Simulation summary

formula & space group & system & theory & defect formation energy [eV] \\
\hline
Ti5VC3 & Cmmm, orthorhombic & neutral v_V center, relative to the pure elements, supercell of 36 atoms & PBEsol & 4.95 \\